First-principles data

Formula & Space group & Method & Lowest zone-center optical phonon frequency (negative if imaginary) [cm⁻¹] \\
\hline
Fe$_3$Co$_4$Ge$_2$ (iron cobalt germanide) & P-3m1, #164 & PBEsol & 121.3 \\
intermetallic CaLaIrCu & Amm2, #38 & PBEsol & 88.15 \\
intermetallic Hf$_2$Pd$_3$Ag & P4mm, #99 & PBEsol & 79.27 \\
intermetallic LaYCo$_2$ & Amm2, #38 & PBEsol & 78.53 \\
Pt6Ni2Al & C2/m & PBEsol & 66.79 \\
intermetallic CaSc$_4$Pd$_5$ & P4/mmm, #123 & PET-MAD-S 1.6 (machine-learned potential) & 39.76 \\
intermetallic SrCaAuZn & Amm2, #38 & PET-OMAD-S (machine-learned potential) & 79.15 \\
intermetallic Mg$_5$Sc$_3$ & I4/mmm, #139 & PBEsol & 125.0 \\
CsMgTlTe$_2$ (cesium magnesium thallium telluride) & C2/m, #12 & PET-MAD-S 1.6+D3(BJ) (machine-learned potential) & 25.68 \\
Au8Ag & I4/mmm & PET-OMat-S (machine-learned potential) & 58.42 \\
CaBiBS$_4$ & C2/m, #12 & PET-OMat-S+D3(BJ) (machine-learned potential) & 27.07 \\
Mo$_2$CrRuN$_4$ (molybdenum chromium ruthenium nitride) & P3m1, #156 & PBEsol & 63.57 \\
Ba4CaZn & P4/mmm & AM05 & 31.90 \\
intermetallic Au$_2$Ag$_3$ & C2/m, #12 & PET-OMAD-S (machine-learned potential) & 81.97 \\
GaGeSe & R-3m & rVV10 & 44.94 \\
intermetallic Pd$_3$AgCu$_2$ & P-3m1, #164 & EAM (force field) & 42.91 \\
LiScI$_4$ (lithium scandium iodide) & C2/m, #12 & rVV10 & 51.80 \\
intermetallic Pt$_4$Ni$_5$ & I4/mmm, #139 & PBEsol & 97.20 \\
Au$_8$Ga$_2$Sb (gold gallium antimonide) & C2/m, #12 & PET-OMAD-S (machine-learned potential) & 23.77 \\
Mg3Ir2Ag & P4/mmm & PBEsol & 87.38 \\
intermetallic RuIr$_3$Co & C2/m, #12 & SevenNet-0 (machine-learned potential) & 50.93 \\
Rb2Cu2ZrS4 & C2/m & PBEsol & 66.28 \\
intermetallic LaNiCu$_2$ & R3m, #160 & PBEsol & 68.55 \\
Ni$_8$ZnSi$_2$ (nickel zinc silicide) & Immm, #71 & PBEsol & 124.7 \\